Calculated properties

With DFT (r2SCAN), we obtain for LuCdB in P-3m1 an energy of formation of -0.4 eV per atom.

With DFT (r2SCAN), we obtain for Na5FeO3 in Cmc21 a net moment of 0.0 μB per atom.

With DFT (r2SCAN), we obtain for Ca3Ru6B5 in P-6m2 an energy of formation of -0.3 eV per atom.

With DFT (r2SCAN), we obtain for WMoB2 in Amm2 a density of 12.13 g/cm³, an energy above competing phases of 13 meV/atom, a cohesive energy of 6.94 eV/atom and a states at Fermi level of 0.40 per eV per atom.

Calculations on CrAlLi2O4 in R-3m with r²SCAN+U yield a volume of 8 Å³ per atom.

Calculations on Tl3TaTe4 in I-43m with hybrid DFT (HSE06) yield a calculated band gap of 1.9 eV.

As measured, AuAgTe4 (P2/c) has a density of 8.16 g/cm³ (sylvanite, from specific gravity). With DFT (PBE), we obtain for AuAgTe4 in P2/c a density of 7.66 g/cm³, an energy above competing phases of -18 meV/atom, a cohesive energy of 2.61 eV/atom and a states at Fermi level of 0.08 per eV per atom.

Calculations on ordered Na0.5Li0.5N3 in C2/m (no spin) with DFT (r2SCAN) yield a density of 1.93 g/cm³ and a cohesive energy of 4.06 eV/atom.

Calculations on Mn2NaF6 in P42nm with r²SCAN+U yield an energy of formation of -2.9 eV per atom.

With r²SCAN+U, we obtain for Al3FeO6 in R-3 a shear modulus of 138 GPa and a Young's modulus of 348 GPa.

Calculations on MoBr2F2 in Cmce with r²SCAN+rVV10 yield a density of 4.22 g/cm³, an energy above competing phases of 62 meV/atom and a cohesive energy of 3.76 eV/atom.

With DFT (PBE), we obtain for CdAl2SeS3 in R-3m an energy of formation of -0.9 eV per atom.